First-principles data

r2SCAN predicts that an O atom (bonded to 1 In and 2 Ga; 3.29 Å from the defect) at an O vacancy holding two H (charge 0; as two H on metals; the missing O was bonded to 2 In and 1 Ga; nearest metals In at 1.8 Å, Ga at 2.0 Å, In at 2.9 Å, Zn at 3.1 Å and In at 3.3 Å) in amorphous oxide with a metal composition of In:Ga:Zn = 3:1:1 (remark: not checked against measurements; a learned potential made the glass; includes a lasting rearrangement of the glass; with the core hole its sign may differ) has an O 1s binding energy shift without final-state effects, relative to the O average in the defect-free film of -0.04 eV and an initial-state oxygen 1s core-electron binding energy minus that of the same atom without the defect of -0.06 eV. r2SCAN predicts that an O atom (bonded to 1 In, 1 Ga and 1 Zn; 2.95 Å from the defect) at an O vacancy holding one H (charge -1; as H on metal; the missing O was bonded to 2 Ga and 1 Zn; nearest metals Ga at 1.5 Å, Ga at 1.5 Å, Zn at 2.0 Å, Zn at 3.8 Å and In at 3.8 Å) in a-InGaZnO₄ (remark: not checked against measurements; a learned potential made the glass; metals trap two of the electrons, and in HSE06 such forms are almost never as stable as charge +1; without the cell's charged background, about 0.2 eV higher per unit of positive charge; with the core hole its sign may differ) has an O 1s binding energy shift without final-state effects, relative to the O average in the defect-free film of -0.32 eV and an initial-state oxygen 1s core-electron binding energy minus that of the same atom without the defect of -0.14 eV. r2SCAN predicts that an O atom (bonded to 2 Ga and 2 Zn; to 2 Ga and 1 Zn without the defect; 2.56 Å from the defect) at an O vacancy holding one H (charge -1; as H on metal; the missing O was bonded to 2 Ga and 2 Zn; nearest metals Zn at 1.3 Å, Ga at 1.9 Å, Ga at 2.4 Å, Zn at 2.5 Å and Zn at 2.9 Å) in amorphous oxide with a metal composition of In:Ga:Zn = 1:1:4 (remark: not checked against measurements; a learned potential made the glass; metals trap two of the electrons, and in HSE06 such forms are almost never as stable as charge +1; without the cell's charged background, about 0.2 eV higher per unit of positive charge; with the core hole its sign may differ) has an O 1s binding energy shift without final-state effects, relative to the O average in the defect-free film of 0.45 eV and an initial-state oxygen 1s core-electron binding energy minus that of the same atom without the defect of 0.03 eV. r2SCAN predicts that an O atom (bonded to 2 Ga and 1 Zn; 3.88 Å from the defect) at interstitial H (charge +1; as a hydroxyl; nearest metals Ga at 2.3 Å, Zn at 2.5 Å, Zn at 2.5 Å, Ga at 2.9 Å and Ga at 3.1 Å) in amorphous GaZnO_x (Ga/Zn = 2/1) (remark: not checked against measurements; a learned potential made the glass; without the cell's charged background, about 0.2 eV higher per unit of positive charge; with the core hole its sign may differ) has an O 1s binding energy shift without final-state effects, relative to the O average in the defect-free film of 0.34 eV and an initial-state oxygen 1s core-electron binding energy minus that of the same atom without the defect of 0.05 eV. r2SCAN gives an O atom (neighbours Ga at 1.89 Å (which has 4 O), Zn at 1.92 Å (4 O), Zn at 2.04 Å (4 O); 3.27 Å from the defect) at interstitial H (charge -1; as H on metal; nearest metals In at 1.8 Å, In at 1.9 Å, Zn at 2.7 Å, Zn at 3.4 Å and In at 3.4 Å) in amorphous In-Ga-Zn oxide (In:Ga:Zn = 5:1:3) (remark: not checked against measurements; a learned potential made the glass; usually not the lowest form at this charge; includes a lasting rearrangement of the glass; without the cell's charged background, about 0.2 eV higher per unit of positive charge; with the core hole its sign may differ) an O 1s binding energy shift without final-state effects, relative to the O average in the defect-free film of 0.10 eV and an initial-state oxygen 1s core-electron binding energy minus that of the same atom without the defect of -0.36 eV. r2SCAN gives an O vacancy holding two H (charge 0) in amorphous In-Ga-Zn oxide (In:Ga:Zn = 5:1:6) (remark: not checked against measurements; a learned potential made the glass; with the core hole its sign may differ; some sites include a lasting rearrangement of the glass) a ΔBE(O 1s) (initial state, with defect minus without for the same atoms, mean over O at r ≤ 4 Å from the defect, 6-site average) of -0.06 eV, an initial-state ΔEB(O 1s) (mean for the defect's O neighbors within 4 Å, referenced to the same atoms in the defect-free cell, lowest of 6 sites) of -0.21 eV, a highest of 6 per-site averages of the initial-state O 1s XPS binding energy shift for oxygen within 4 Å of the defect, with respect to the same atoms in its absence of 0.03 eV and a site-to-site 1σ variation in the initial-state O 1s CLS for 6 sites, each an average over O within 4 Å of the defect, relative to the same atoms without the defect of 0.09 eV. r2SCAN gives an O atom (bonded to 2 In and 2 Ga; 3.62 Å from the defect) at interstitial H (charge -1; as a hydroxyl; nearest metals Ga at 2.5 Å, In at 2.7 Å, In at 2.9 Å, In at 2.9 Å and In at 3.0 Å) in amorphous oxide with a metal composition of In:Ga:Zn = 3:2:1 (remark: not checked against measurements; a learned potential made the glass; it may ionize in a larger cell; metals trap two of the electrons, and in HSE06 such forms are almost never as stable as charge +1; includes a lasting rearrangement of the glass; without the cell's charged background, about 0.2 eV higher per unit of positive charge; with the core hole its sign may differ) an O 1s binding energy shift without final-state effects, relative to the O average in the defect-free film of 0.22 eV and an initial-state oxygen 1s core-electron binding energy minus that of the same atom without the defect of -0.14 eV. r2SCAN predicts that an O atom (bonded to 3 In and 2 Zn; 2.79 Å from the defect) at an O vacancy (charge +2; the missing O was bonded to 3 In; nearest metals In at 1.9 Å, In at 2.2 Å, In at 2.5 Å, In at 3.0 Å and In at 3.2 Å) in amorphous InZnO_x (In/Zn = 2/1) (remark: not checked against measurements; a learned potential made the glass; without the cell's charged background, about 0.2 eV higher per unit of positive charge; with the core hole its sign may differ) has an O 1s binding energy shift without final-state effects, relative to the O average in the defect-free film of 0.23 eV and an initial-state oxygen 1s core-electron binding energy minus that of the same atom without the defect of 0.01 eV. r2SCAN gives an O atom (bonded to 3 Ga; 3.99 Å from the defect) at interstitial H (charge +1; as a hydroxyl; nearest metals Ga at 2.4 Å, Ga at 2.5 Å, Ga at 2.7 Å, Ga at 3.0 Å and Ga at 3.5 Å) in amorphous Ga2O3 (remark: not checked against measurements; a learned potential made the glass; includes a lasting rearrangement of the glass; without the cell's charged background, about 0.2 eV higher per unit of positive charge; with the core hole its sign may differ) an O 1s binding energy shift without final-state effects, relative to the O average in the defect-free film of 0.03 eV and an initial-state oxygen 1s core-electron binding energy minus that of the same atom without the defect of 0.10 eV. r2SCAN predicts that an O atom (bonded to 2 Ga and 1 Zn; 2.01 Å from the defect) at an O vacancy (charge +2; the missing O was bonded to 1 Ga and 2 Zn; nearest metals Zn at 2.5 Å, Zn at 2.5 Å, Ga at 2.8 Å, Ga at 3.1 Å and Ga at 3.4 Å) in amorphous Ga-Zn oxide (Ga:Zn = 1:1) (remark: not checked against measurements; a learned potential made the glass; includes a lasting rearrangement of the glass; without the cell's charged background, about 0.2 eV higher per unit of positive charge; with the core hole its sign may differ) has an O 1s binding energy shift without final-state effects, relative to the O average in the defect-free film of -0.26 eV and an initial-state oxygen 1s core-electron binding energy minus that of the same atom without the defect of 0.09 eV. r2SCAN gives an O atom (bonded to 1 In, 1 Ga and 2 Zn; 3.53 Å from the defect) at interstitial H (charge -1; as a hydroxyl; nearest metals Ga at 2.4 Å, Zn at 2.4 Å, Ga at 2.5 Å, Ga at 2.5 Å and In at 2.8 Å) in amorphous oxide with a metal composition of In:Ga:Zn = 1:4:1 (remark: not checked against measurements; a learned potential made the glass; metals trap two of the electrons, and in HSE06 such forms are almost never as stable as charge +1; without the cell's charged background, about 0.2 eV higher per unit of positive charge; with the core hole its sign may differ) an O 1s binding energy shift without final-state effects, relative to the O average in the defect-free film of -0.21 eV and an initial-state oxygen 1s core-electron binding energy minus that of the same atom without the defect of 0.16 eV. r2SCAN predicts that an O atom (bonded to 2 In and 1 Ga; 2.97 Å from the defect) (the higher in shift of 2 such) at an O vacancy (charge +2; the missing O was bonded to 1 In and 2 Ga; nearest metals Ga at 1.7 Å, Ga at 1.8 Å, In at 2.1 Å, Ga at 2.9 Å and Ga at 3.2 Å) in amorphous In-Ga oxide (In:Ga = 1:1) (remark: not checked against measurements; a learned potential made the glass; includes a lasting rearrangement of the glass; without the cell's charged background, about 0.2 eV higher per unit of positive charge; with the core hole its sign may differ) has an O 1s binding energy shift without final-state effects, relative to the O average in the defect-free film of 0.08 eV and an initial-state oxygen 1s core-electron binding energy minus that of the same atom without the defect of -0.01 eV. r2SCAN gives an O atom (bonded to 1 In and 3 Zn; 2.95 Å from the defect) at interstitial H (charge -1; as H on metal; nearest metals Zn at 1.6 Å, Zn at 1.7 Å, Zn at 2.7 Å, In at 2.9 Å and Zn at 3.2 Å) in amorphous InZnO_x (In/Zn = 1/3) (remark: not checked against measurements; a learned potential made the glass; usually not the lowest form at this charge; includes a lasting rearrangement of the glass; without the cell's charged background, about 0.2 eV higher per unit of positive charge; with the core hole its sign may differ) an O 1s binding energy shift without final-state effects, relative to the O average in the defect-free film of 0.06 eV and an initial-state oxygen 1s core-electron binding energy minus that of the same atom without the defect of 0.21 eV. r2SCAN gives an O atom (bonded to 2 In and 2 Ga; 3.29 Å from the defect) at interstitial H (charge -1; as a hydroxyl; nearest metals Ga at 2.4 Å, In at 2.6 Å, Ga at 2.7 Å, Ga at 2.8 Å and Ga at 3.1 Å) in amorphous InGaO_x (In/Ga = 1/2) (remark: not checked against measurements; a learned potential made the glass; metals trap two of the electrons, and in HSE06 such forms are almost never as stable as charge +1; includes a lasting rearrangement of the glass; without the cell's charged background, about 0.2 eV higher per unit of positive charge; with the core hole its sign may differ) an O 1s binding energy shift without final-state effects, relative to the O average in the defect-free film of -0.36 eV and an initial-state oxygen 1s core-electron binding energy minus that of the same atom without the defect of 0.00 eV. r2SCAN predicts that an O atom (bonded to 1 Ga and 2 Zn; 3.63 Å from the defect) at an O vacancy (charge 0; the missing O was bonded to 1 Ga and 2 Zn; nearest metals Zn at 1.3 Å, Ga at 1.6 Å, Zn at 2.2 Å, Zn at 3.4 Å and Ga at 3.4 Å) in amorphous GaZnO_x (Ga/Zn = 1/2) (remark: not checked against measurements; a learned potential made the glass; with the core hole its sign may differ) has an O 1s binding energy shift without final-state effects, relative to the O average in the defect-free film of -0.81 eV and an initial-state oxygen 1s core-electron binding energy minus that of the same atom without the defect of -0.32 eV. r2SCAN gives an O atom (bonded to 3 In; 3.74 Å from the defect) at interstitial H (charge +1; as a hydroxyl; nearest metals Zn at 2.5 Å, In at 2.8 Å, In at 2.9 Å, In at 3.0 Å and In at 3.0 Å) in amorphous In-Ga-Zn oxide (In:Ga:Zn = 10:1:1) (remark: not checked against measurements; a learned potential made the glass; the structure isn't a minimum in HSE06; includes a lasting rearrangement of the glass; without the cell's charged background, about 0.2 eV higher per unit of positive charge; with the core hole its sign may differ) an O 1s binding energy shift without final-state effects, relative to the O average in the defect-free film of -0.47 eV and an initial-state oxygen 1s core-electron binding energy minus that of the same atom without the defect of 0.20 eV. r2SCAN gives an O atom (neighbours Zn at 1.93 Å (which has 4 O), In at 2.14 Å (5 O), In at 2.16 Å (6 O), In at 2.47 Å (5 O); 2.23 Å from the defect) at an O vacancy holding one H (charge -1; as H on metal; the missing O was bonded to 3 In and 1 Zn; nearest metals In at 1.8 Å, In at 2.1 Å, Zn at 2.2 Å, In at 2.3 Å and Ga at 3.2 Å) in amorphous oxide with a metal composition of In:Ga:Zn = 2:1:1 (remark: not checked against measurements; a learned potential made the glass; it may ionize in a larger cell; metals trap two of the electrons, and in HSE06 such forms are almost never as stable as charge +1; without the cell's charged background, about 0.2 eV higher per unit of positive charge; with the core hole its sign may differ) an O 1s binding energy shift without final-state effects, relative to the O average in the defect-free film of -0.47 eV and an initial-state oxygen 1s core-electron binding energy minus that of the same atom without the defect of 0.44 eV. r2SCAN predicts that an O atom (bonded to 3 In and 1 Zn; 3.17 Å from the defect) at an O vacancy holding one H (charge +1; as H on metal; the missing O was bonded to 3 In and 1 Zn; nearest metals In at 2.0 Å, Zn at 2.3 Å, In at 2.4 Å, In at 2.5 Å and Zn at 2.8 Å) in amorphous In-Ga-Zn oxide (In:Ga:Zn = 2:1:3) (remark: not checked against measurements; a learned potential made the glass; without the cell's charged background, about 0.2 eV higher per unit of positive charge; with the core hole its sign may differ) has an O 1s binding energy shift without final-state effects, relative to the O average in the defect-free film of 0.26 eV and an initial-state oxygen 1s core-electron binding energy minus that of the same atom without the defect of -0.03 eV. r2SCAN predicts that an O atom (bonded to 1 Ga and 2 Zn; 1.89 Å from the defect) at interstitial H (charge +1; as a hydroxyl; nearest metals Zn at 2.4 Å, Zn at 2.6 Å, Zn at 3.1 Å, Ga at 3.1 Å and Zn at 3.1 Å) in amorphous GaZnO_x (Ga/Zn = 1/5) (remark: not checked against measurements; a learned potential made the glass; without the cell's charged background, about 0.2 eV higher per unit of positive charge; with the core hole its sign may differ) has an O 1s binding energy shift without final-state effects, relative to the O average in the defect-free film of 0.18 eV and an initial-state oxygen 1s core-electron binding energy minus that of the same atom without the defect of 0.38 eV. r2SCAN gives an O atom (bonded to 2 In and 1 Ga; 3.34 Å from the defect) at an O vacancy holding one H (charge +1; as H on metal; the missing O was bonded to 1 In and 2 Ga; nearest metals Ga at 1.9 Å, Ga at 2.1 Å, In at 2.2 Å, Ga at 3.6 Å and Ga at 3.6 Å) in amorphous InGaO_x (In/Ga = 1/5) (remark: not checked against measurements; a learned potential made the glass; without the cell's charged background, about 0.2 eV higher per unit of positive charge; with the core hole its sign may differ) an O 1s binding energy shift without final-state effects, relative to the O average in the defect-free film of -0.06 eV and an initial-state oxygen 1s core-electron binding energy minus that of the same atom without the defect of 0.35 eV. r2SCAN predicts that an O atom (bonded to 3 Ga; 2.90 Å from the defect) at an O vacancy holding one H (charge -1; as H on metal; the missing O was bonded to 3 Ga; nearest metals Ga at 1.8 Å, Ga at 1.8 Å, Ga at 1.9 Å, Zn at 3.6 Å and Ga at 3.6 Å) in amorphous GaZnO_x (Ga/Zn = 5/1) (remark: not checked against measurements; a learned potential made the glass; metals trap two of the electrons; without the cell's charged background, about 0.2 eV higher per unit of positive charge; with the core hole its sign may differ) has an O 1s binding energy shift without final-state effects, relative to the O average in the defect-free film of 0.12 eV and an initial-state oxygen 1s core-electron binding energy minus that of the same atom without the defect of -0.26 eV. r2SCAN gives an O atom (bonded to 2 In and 2 Zn; 2.77 Å from the defect) at an O vacancy holding two H (charge 0; as two H on metals; the missing O was bonded to 1 In and 3 Zn; nearest metals Zn at 1.9 Å, Zn at 2.0 Å, In at 2.1 Å, Zn at 2.7 Å and Zn at 2.9 Å) in amorphous In-Zn oxide (In:Zn = 1:2) (remark: not checked against measurements; a learned potential made the glass; with the core hole its sign may differ) an O 1s binding energy shift without final-state effects, relative to the O average in the defect-free film of 0.20 eV and an initial-state oxygen 1s core-electron binding energy minus that of the same atom without the defect of 0.07 eV. r2SCAN gives an O atom (bonded to 1 In, 2 Ga and 1 Zn; 3.52 Å from the defect) at an O vacancy (charge 0; the missing O was bonded to 2 In and 1 Ga; nearest metals Ga at 1.5 Å, In at 1.7 Å, In at 2.2 Å, Ga at 3.3 Å and Ga at 3.5 Å) in amorphous oxide with a metal composition of In:Ga:Zn = 1:1:2 (remark: not checked against measurements; a learned potential made the glass; with the core hole its sign may differ) an O 1s binding energy shift without final-state effects, relative to the O average in the defect-free film of 0.17 eV and an initial-state oxygen 1s core-electron binding energy minus that of the same atom without the defect of -0.02 eV. r2SCAN predicts that an O atom (neighbours Zn at 1.91 Å (which has 4 O), Zn at 1.94 Å (4 O), In at 2.14 Å (5 O), In at 2.37 Å (4 O); 3.3 Å from the defect) at an O vacancy holding one H (charge -1; as H on metal; the missing O was bonded to 3 In and 1 Zn; nearest metals In at 2.1 Å, Zn at 2.3 Å, In at 2.4 Å, In at 2.4 Å and In at 3.1 Å) in amorphous oxide with a metal composition of In:Ga:Zn = 1:3:6 (remark: not checked against measurements; a learned potential made the glass; it may ionize in a larger cell; metals trap two of the electrons, and in HSE06 such forms are almost never as stable as charge +1; without the cell's charged background, about 0.2 eV higher per unit of positive charge; with the core hole its sign may differ) has an O 1s binding energy shift without final-state effects, relative to the O average in the defect-free film of -0.36 eV and an initial-state oxygen 1s core-electron binding energy minus that of the same atom without the defect of -0.79 eV. r2SCAN gives an O atom (bonded to 3 In and 1 Zn; 3.02 Å from the defect) at an O vacancy (charge +2; the missing O was bonded to 3 In; nearest metals In at 2.3 Å, In at 2.5 Å, In at 3.2 Å, In at 3.6 Å and In at 3.7 Å) in amorphous InZnO_x (In/Zn = 5/1) (remark: not checked against measurements; a learned potential made the glass; includes a lasting rearrangement of the glass; without the cell's charged background, about 0.2 eV higher per unit of positive charge; with the core hole its sign may differ) an O 1s binding energy shift without final-state effects, relative to the O average in the defect-free film of 0.33 eV and an initial-state oxygen 1s core-electron binding energy minus that of the same atom without the defect of 0.21 eV. r2SCAN predicts that an O atom (bonded to 1 In, 1 Ga and 2 Zn; 2.63 Å from the defect) at an O vacancy (charge 0; the missing O was bonded to 2 In and 1 Ga; nearest metals Zn at 1.5 Å, Ga at 1.8 Å, In at 2.2 Å, In at 2.4 Å and In at 3.7 Å) in amorphous oxide with a metal composition of In:Ga:Zn = 1:2:1 (remark: not checked against measurements; a learned potential made the glass; with the core hole its sign may differ) has an O 1s binding energy shift without final-state effects, relative to the O average in the defect-free film of 0.41 eV and an initial-state oxygen 1s core-electron binding energy minus that of the same atom without the defect of -0.03 eV. r2SCAN predicts that an O atom (bonded to 4 In; 2.80 Å from the defect) at an O vacancy holding two H (charge +2; as one H on metal and a hydroxyl; the missing O was bonded to 4 In; nearest metals In at 2.2 Å, In at 2.2 Å, In at 2.2 Å, In at 2.7 Å and In at 3.8 Å) in amorphous InGaO_x (In/Ga = 3/1) (remark: not checked against measurements; a learned potential made the glass; without the cell's charged background, about 0.2 eV higher per unit of positive charge; with the core hole its sign may differ) has an O 1s binding energy shift without final-state effects, relative to the O average in the defect-free film of 0.44 eV and an initial-state oxygen 1s core-electron binding energy minus that of the same atom without the defect of 0.53 eV. r2SCAN gives an O atom (bonded to 2 In and 1 Zn; 3.68 Å from the defect) at interstitial H (charge +1; as a hydroxyl; nearest metals In at 2.6 Å, In at 2.7 Å, In at 2.7 Å, In at 3.0 Å and In at 3.1 Å) in amorphous In-Ga-Zn oxide (In:Ga:Zn = 4:1:1) (remark: not checked against measurements; a learned potential made the glass; without the cell's charged background, about 0.2 eV higher per unit of positive charge; with the core hole its sign may differ) an O 1s binding energy shift without final-state effects, relative to the O average in the defect-free film of -0.53 eV and an initial-state oxygen 1s core-electron binding energy minus that of the same atom without the defect of 0.07 eV. r2SCAN gives an O atom (bonded to 4 In; 3.45 Å from the defect) at interstitial H (charge +1; as a hydroxyl; nearest metals In at 2.6 Å, In at 2.6 Å, In at 2.6 Å, In at 2.7 Å and In at 2.8 Å) in a-In₂O₃ (remark: not checked against measurements; a learned potential made the glass; without the cell's charged background, about 0.2 eV higher per unit of positive charge; with the core hole its sign may differ) an O 1s binding energy shift without final-state effects, relative to the O average in the defect-free film of -0.13 eV and an initial-state oxygen 1s core-electron binding energy minus that of the same atom without the defect of -0.05 eV.